DFT results

According to r2SCAN, against HSE06's band edges, nitrogen incorporated on the oxygen sublattice in O3RaSi [C2/c, No. 15] has a position of the defect's donor level below E_CBM of 5.44 eV, an acceptor ionization energy of 2.37 eV and a N defect level depth (deepest level) of 2.37 eV.

According to DFT (r2SCAN), the (103) surface plane of CuGaNi2Zn2 [P4/mmm, No. 123] (no spin) has a workfunction of 4.8 eV.